Computed values

PtY2Si6 in Cmce, elements: metals by DFT (r2SCAN) -> lowest antisite pair formation energy 1.34 eV
RuTeSe in P213, elements: metals by DFT (r2SCAN) -> lowest antisite pair formation energy 5.14 eV
bismuth platinate pyrochlore, elements: metals by DFT (r2SCAN) -> lowest antisite pair formation energy 2.27 eV
epsilon-iron monosilicide, elements: metals by DFT (PBEsol) -> lowest antisite pair formation energy 2.70 eV
RhAl (rhodium aluminide) in Pnma by DFT (r2SCAN) -> lowest antisite pair formation energy 1.66 eV
Co3Ti2Zr in P4/mmm by DFT (r2SCAN) -> lowest antisite pair formation energy 0.21 eV
Ba2LuGaSe5 in Cmc21, elements: metals by DFT (r2SCAN) -> lowest antisite pair formation energy 1.40 eV
rocksaline WMgN2, elements: metals by r2SCAN+rVV10 -> lowest antisite pair formation energy 6.63 eV
FeTiSi in Pnma, elements: metals by DFT (r2SCAN) -> lowest antisite pair formation energy 2.03 eV
HfMo2 in Fd-3m, elements: metals by DFT (r2SCAN) -> lowest antisite pair formation energy 1.97 eV
M-erbium tantalate by DFT (r2SCAN) -> lowest antisite pair formation energy 2.34 eV
BiCo4Sc in F-43m, elements: metals by DFT (r2SCAN) -> lowest antisite pair formation energy 0.90 eV
MnSiTe3 in Cc by DFT (r2SCAN) -> lowest antisite pair formation energy 1.05 eV
BaCu2SnS4 (copper barium tin sulfide) in P3121, elements: metals by DFT (r2SCAN) (remark: another defect is cheaper) -> lowest antisite pair formation energy 1.83 eV
SnAu2BaSe4 in P-421c by DFT (r2SCAN) (remark: another defect is cheaper) -> lowest antisite pair formation energy 2.18 eV
Ti2Cr2O7 in P21/c by r2SCAN+U -> lowest antisite pair formation energy -1.03 eV